Calculated properties

## amorphous HfO2 with 6.7 OH/nm², reaction [C6H5FN]* + HfCl4 → Cl* + [C6H5FN]HfCl3 at a full inhibitor layer of FC6H4NH2 (bound by FC6H4NH2 + OH* → C6H5NF* + H2O; 3.3 per nm²), less one molecule per cell,, 1.19 nm² cell, gas at 10 Pa
transition-state theory on HSE06-D3(BJ)//r²SCAN+rVV10 results
remark: not checked against measurements; from a constrained structure, not a true saddle; one patch of a glass that a learned potential made; with estimated vibrations
log10 of the rate constant of the reaction from the adsorbed state in s⁻¹ (250 °C): -3.6

## clean (110) surface of tungsten, reaction [C6H5O3P]H* + MoCl5 → [C6H5O3P]MoCl4* + HCl at a full inhibitor layer of phenylphosphonic acid (bound by PhPO3H2 → PC6H6O3* + ½ H2; 2.0 per nm²), 1.48 nm² cell, gas at 10 Pa
transition-state theory on optB88-vdW//r²SCAN+rVV10 results
remark: not checked against measurements; the adsorbed precursor is ionized, so this holds only at about one per cell; with estimated vibrations
Arrhenius activation energy of the reaction from the adsorbed state (400 °C): 0.59 eV
log10 of the rate constant of the reaction from the adsorbed state in s⁻¹ (400 °C): 7.0

## bare TiN(100), GaCl3 adsorbed on a full inhibitor layer of aniline (bound by aniline → C6H6N* + ½ H2; 4.5 per nm²), 1.78 nm² cell
r²SCAN+rVV10 results
remark: not checked against measurements; its electronic state is in doubt
molecular adsorption energy (negative if bound): -0.96 eV

## amorphous SiO2 with 4.1 OH/nm², reaction AlHMe2 → AlC2H6* + H* (AlHMe2 = hydridodimethylaluminium) at a full inhibitor layer of (dimethylamino)trimethylsilane (bound by SiMe3(NMe2) + H* → SiC3H9* + C2H7N; 2.8 per nm²), less one molecule per cell,, 1.45 nm² cell, gas at 10 Pa
transition-state theory on rev-vdW-DF2//r²SCAN+rVV10 results
remark: not checked against measurements; one patch of a glass that a learned potential made; the product can fall back, so it assumes a further step that takes 1 s; the slab has a lower form; with estimated vibrations
log10 of the net rate per site in s⁻¹, ignoring competing reactions (150 °C): -0.9
log10 of the net rate per site in s⁻¹, ignoring competing reactions (250 °C): -2.8
log10 of the net rate per site in s⁻¹, ignoring competing reactions (350 °C): -4.7

## clean (110) surface of molybdenum, reaction Mo(CO)6 → Mo(CO)5* + CO* at a full inhibitor layer of 3-hexyne (bound by hexyne → C6H9* + ½ H2; 3.3 per nm²), 1.54 nm² cell, gas at 10 Pa
transition-state theory on rev-vdW-DF2//r²SCAN+rVV10 results
remark: not checked against measurements; an unconfirmed saddle; with estimated vibrations
log10 of the net rate per site in s⁻¹, ignoring competing reactions (150 °C): -22.1
log10 of the net rate per site in s⁻¹, ignoring competing reactions (250 °C): -18.6
log10 of the net rate per site in s⁻¹, ignoring competing reactions (350 °C): -16.1

## amorphous Al2O3 with 7.2 OH/nm², reaction C8H11O2Si* + H2 → C8H12O2Si + H* at a full inhibitor layer of trimethoxy(phenyl)silane (bound by SiPh(OMe)3 + H* → SiC8H11O2* + CH4O; 1.8 per nm²), 1.11 nm² cell
ωB97M-V//r²SCAN+rVV10 results
remark: r2SCAN+rVV10 missed its lab check on layers' densities and losses; one patch of a glass that a learned potential made; the slab has a lower form
reaction energy (from the separated reactants to the separated products): 2.44 eV

## clean (0001) surface of ruthenium, reaction Hf(NMe2)4 → Hf(NMe2)3* + NMe2* (Hf(NMe2)4 = tetrakis(dimethylamido)hafnium) at a full inhibitor layer of diethyl disulfide (bound by Et2S2 → 2 C2H5S*; 2.5 per nm²), less one molecule per cell,, 1.57 nm² cell, gas at 10 Pa
transition-state theory on rev-vdW-DF2//r²SCAN+rVV10 results
remark: not checked against measurements; with estimated vibrations
log10 of the rate constant of the reaction from the adsorbed state in s⁻¹ (250 °C): 7.2

## H-terminated Si(100)-(2×1), one H per surface dimer atom, tetraisopropoxohafnium adsorbed, 2.36 nm² cell
rev-vdW-DF2//r²SCAN+rVV10 results
remark: not checked against measurements
molecular adsorption energy (negative if bound): -0.73 eV

## Cu2O(100) with 5.6 bridging OH per nm² (a model of copper's native oxide), carrying the product of Ru(cymene)(chd) → C16H21Ru* + H* (by C-H scission, and then H2O leaves to the gas, taking the surface's OH with it), reaction Ru(cymene)(C6H7)* + H2 → Ru(C6H7)(H2)* + cymene (with the co-reactant's H-H bond parted), 1.43 nm² cell, gas at 10 Pa
transition-state theory on r²SCAN+rVV10 results
remark: not checked against measurements; a lower path may exist; crowded by its periodic images; from a constrained structure, not a true saddle; the precursor's own reaction is doubtful; with estimated vibrations
log10 of the net rate per site in s⁻¹, ignoring competing reactions (150 °C): -15.2
log10 of the net rate per site in s⁻¹, ignoring competing reactions (250 °C): -11.5
log10 of the net rate per site in s⁻¹, ignoring competing reactions (350 °C): -9.0
log10 of the net rate per site in s⁻¹, ignoring competing reactions (450 °C): -7.2

## clean (111) surface of copper, bis(ethylcyclopentadienyl)ruthenium adsorbed on a full inhibitor layer of p-toluidine (bound by toluidine → C7H8N* + ½ H2; 4.0 per nm²), less one molecule per cell,, 1.48 nm² cell
transition-state theory on optB88-vdW//r²SCAN+rVV10 results
remark: not checked against measurements; with estimated vibrations
Arrhenius activation energy of molecular desorption (250 °C): 0.91 eV
log10 of the rate constant of molecular desorption in s⁻¹ (150 °C): 7.4
log10 of the rate constant of molecular desorption in s⁻¹ (250 °C): 9.5
log10 of the rate constant of molecular desorption in s⁻¹ (350 °C): 10.9

## amorphous Si3N4 with 4.3 NH2 and 4.3 NH per nm², reaction [C4H10O3Si]H* + MoCl5 → [C4H10O3Si]MoCl4* + HCl at a full inhibitor layer of butyltrihydroxysilane (bound by Si(nBu)(OH)3 + NH2* → SiC4H11O3* + NH3; 3.4 per nm²), 1.16 nm² cell
HSE06-D3(BJ)//r²SCAN+rVV10 results
remark: not checked against measurements; from a constrained structure, not a true saddle; its edge-sharing tetrahedra may be unusually reactive; its electronic state is in doubt; one patch of a glass that a learned potential made; the slab has a lower form
activation barrier (from the adsorbed state): 1.03 eV

## OH-passivated 4H-SiC(0001) (one Si–OH bond per topmost Si), reaction O-H* + Ru(dmbd)(CO)3 → O-Ru(CO)3(dmbd·H)* (Ru(dmbd)(CO)3 = tricarbonyl(2,3-dimethylbutadiene)ruthenium), 0.98 nm² cell
HSE06-D3(BJ)//r²SCAN+rVV10 results
remark: not checked against measurements; on the hexagonally stacked one of this polytype's two terraces
reaction energy (from the separated reactants to the adsorbed products): 0.81 eV